r²SCAN gives rhombohedral Ga2S3 [R-3c] (constrained to the In2S3 lattice) (remark: doubtful) an average DOS within approximately ±0.2 eV of the Fermi level of 0.021 states/eV per atom.
RPBE predicts that orthorhombic Co2GeSi [Pmn21] has an average DOS within approximately ±0.2 eV of the Fermi level of 0.479 states/eV per atom, a spin polarisation of the electronic states near the Fermi level of -21.59 % and a max. atomic spin moment ms of 0.430 μ_B.